First-principles data

Compound  Space group  Theory  Effective mass of electrons [m₀]
SrAgP  I41md  DFT (r2SCAN)  0.94